Calculated properties

At the PET-MAD-S 1.6 (machine-learned potential) level, Pb4ZnSSe4 [I4mm] shows a volume per atom of 27.7 Å3/atom.
At the PET-MAD-S 1.6+D3(BJ) (machine-learned potential) level, PbSi2C3 [Imm2] (+2.4% uniaxial strain along [010], other dimensions held) shows a lowest zone-center optical phonon frequency (negative if imaginary) of 154.8 1/cm.